Ca3Al2S5Se (space group R3) was studied in SevenNet-l3i5 (machine-learned potential) (remark: without LO-TO splitting), where its top zone-centre optical mode equals 472 1/cm. Within r2SCAN meta-GGA, LaCr2Si2 (space group I4/mmm) (-0.8% strain applied along the [110] axis) is found to have a net magnetization of 0.0 μB/atom. Nb2IrAl5 (space group C2/m) was studied in r²SCAN+D3(BJ)-ATM, where its DOS near EF (about ±0.2 eV) equals 0.513 states/eV per atom. Within DFT (PBEsol), Ti3Co2Al3 (space group P-62m) is found to have a DOS near EF (about ±0.2 eV) of 0.516 states/eV per atom, a GH of 79.60 GPa, a Hill-averaged Young's modulus of 202.4 GPa, a second-order elastic constant C11 of 261.1 GPa, a second-order elastic constant C12 of 102.0 GPa and a second-order elastic constant C13 of 96.66 GPa. Within SCAN+rVV10, NaBaTiBiO6 (space group F-43m) (+1% (001) biaxial strain) is found to have a calculated bandgap of 1.0 eV. Pt3Cu2 (space group R-3m) (at 20 gigapascals) was studied in HSE06 hybrid DFT, where its volume equals 13 A^3/atom. Within r2SCAN meta-GGA, Sc4GaC2Bi (space group P-6m2) is found to have a ΔHf of -0.8 eV/atom. Within r2SCAN meta-GGA, SrAuIn (space group Pnma) is found to have a volume of 26 A^3/atom.